First-principles data

1. Au6CaPd in I4/mmm, no. 139: LDA (remark: doubtful: it includes the strain energy of another functional's geometry) ΔEf -0.30 eV per atom
2. AgKSe in P4/nmm, no. 129: LDA ΔEf -0.67 eV per atom
3. GeSiSn2 in Pmm2, no. 25: r2SCAN-L ΔEf 0.12 eV per atom
4. Cu5Ge in R32: SOGGA ΔEf -0.06 eV per atom
5. Al2Fe5 in R-3m, no. 166: LDA (remark: doubtful: it includes the strain energy of another functional's geometry) ΔEf -0.23 eV per atom
6. Fe3Mn in Pm-3m, no. 221: HSE ΔEf 0.12 eV per atom
7. OScSe2Y in P4/nmm, no. 129: r²SCAN ΔEf -2.64 eV per atom
8. TaIr in I41/amd: r2SCAN+rVV10 ΔEf -0.57 eV per atom